DFT results

[rVV10] Mo2SSe3 (P-3m1) (remark: without LO-TO splitting): highest zone-center phonon frequency = 349 cm⁻¹
[r2SCAN] Pb2SrHf2O7 (I4/mmm) (remark: without LO-TO splitting): highest zone-center phonon frequency = 744 cm⁻¹
[PET-MAD-S 1.6+D3(BJ) (machine-learned potential)] Hf2SnSe6 (P-3m1) (remark: without LO-TO splitting): highest zone-center phonon frequency = 267 cm⁻¹
[r2SCAN] In2B4As3Sb3 (P3m1) (remark: without LO-TO splitting): highest zone-center phonon frequency = 646 cm⁻¹